DFT (r2SCAN) run on F at the fcc Rh Σ9 (221)[1-10] symmetric tilt GB, replacing rhodium 0.7 Å from the grain-boundary plane, one solute atom for every 0.87 nm² (remark: this method missed its lab check) finished: dopant or impurity segregation energy, bulk Rh substitutional site as zero (negative if trapped) = -1.09 eV
DFT (r2SCAN) run on Cl at the Rh(111)/TiN(111) coincidence interface with Ti-terminated TiN, Rh-site substitutional solute 0.7 Å off the interface plane, 1 solute per 1.00 nm², 16:13 surface-cell ratio, 13.9° in-plane rotation, TiN under -0.4% and -0.4% strain (remark: not checked against measurements; an idealized interface, with no sites tried inside the TiN) finished: dopant or impurity segregation energy, bulk Rh substitutional site as zero (negative if trapped) = -0.70 eV